Simulation summary

[r²SCAN] CaCu₂ (C2/m): g(EF) = 0.45 per eV per atom
[r²SCAN] YRuGeSi (P21/m): g(EF) = 0.33 per eV per atom
[r²SCAN] LaRuAs2 (I4/mmm): size of the Ru NMR quadrupolar coupling CQ = 38.0 MHz, highest NQR transition frequency for Ru = 11.4 MHz
[r²SCAN] CaLa₁₂Co₆ (Im-3): cell volume per atom = 29.2 Å3/atom
[r2SCAN+rVV10] Sr₂LaPaAs₄ (P2/m): shortest Pa–As bond length = 2.84 Å, shortest La–As bond length = 3.04 Å, shortest Sr–As bond length = 3.10 Å
[r²SCAN] Rb₃TaF₈ (P6₃mc): size of the Ta NMR quadrupolar coupling CQ = 868 MHz, highest NQR transition frequency for Ta = 186 MHz
[r²SCAN] Y₃AlO₆ (R-3): shear modulus μ = 70.5 GPa, Young's modulus of elasticity = 185 GPa, Poisson ratio (ν) = 0.31, ρ = 4.96 g/cm^3, B = 162 GPa, A^U = 0.47
[r2SCAN+U shifted to the HSE06 gap] Ce(CO3)F (P-62c): lowest photon energy with direct absorption coefficient α_dir ≥ 1 μm⁻¹ = 4.72 eV, computed excess of the optical onset over the energy gap = 0.09 eV, lowest photon energy with direct absorption coefficient α_dir ≥ 10 μm⁻¹ = 7.58 eV, direct optical absorption coefficient α at λ = 589 nm = 0.00 per μm, maximum theoretical PV efficiency for a 0.5-micrometer-thick absorber (direct absorption only) = 0.0 %
[HSE] Cs₂PuO₂Br₄ (P2₁/c): computed band-gap energy = 2.16 eV
[r²SCAN] Sr3Ga2Si2 (Immm): formation energy per atom = -0.59 eV per atom
[r²SCAN] Rh₈In (I4/mmm): lightness in the CIE L*a*b* color space = 89, a* = 1, b* (CIELAB color) = 1, C* = 2
[r²SCAN] Mg₂AgAu₃ (P4/mmm): maximum ρλ over the transport axes = 10.3 ×10⁻¹⁶ Ω m²
[r²SCAN] Ba3CuTe2O9 (P-3m1): shear modulus μ = 42.9 GPa, Young's modulus of elasticity = 115 GPa, Poisson ratio (ν) = 0.34, ρ = 6.78 g/cm^3, B = 119 GPa, A^U = 2.3
[r²SCAN] YSc₄As₅ (Immm): absorption cross section per unit volume of a small sphere in water from 400 to 700 nm = 12 μm²/μm³, absorption cross section per unit volume of a small sphere in water from 700 to 1350 nm = 3.7 μm²/μm³
[r2SCAN+rVV10] SrEu2I6 (P-31m): electron effective mass mn* (density of states) = 0.97 m0, effective density of states for electrons at T = 300 K = 2.4e+19 per cm³, ΔE to next CB (same spin) = 0.28 eV, energy separation to the opposite-spin conduction band minimum = 0.41 eV, hole DOS mass mdh = 27 m0, effective density of states in the valence band at 300 K = 3.5e+21 per cm³
[HSE] FeRuO₄ (I4₁md): computed Eg (direct) = 1.53 eV
[r²SCAN] SrVTeO₆ (P312): electron effective mass in the ab plane = 12 m0
[r2SCAN+U] MoP₃O₉ (Cc): C46 = 10.4 GPa
[r2SCAN + SOC] Al(OH)₂At·2H₂O (C2/c): bandgap (r2SCAN, SOC included) = 3.35 eV
[r²SCAN] TiTaMnRu (P4mm): average Bader volume of Ti = 9.5 Å^3, average Bader volume of Ta = 13.9 Å^3, average Bader volume of Mn = 14.8 Å^3, average Bader volume of Ru = 19.0 Å^3
[r²SCAN] WCo₂Ni (P4/mmm): maximum ρλ over the transport axes = 25.3 ×10⁻¹⁶ Ω m²
[r2SCAN+rVV10] Rb₂SiSe₂S (C2/m): occupied S 3p band centre relative to the VBM = -2.83 eV
[r²SCAN] CaHf₂Pd₃ (P4/mmm): C11 = 153 GPa, C12 = 92.0 GPa, C13 = 65.0 GPa, C33 = 168 GPa, C44 = 25.9 GPa, C66 = 48.9 GPa
[r2SCAN+rVV10] MnSn₅Se₆ (C2/m): formation energy per atom = -0.49 eV per atom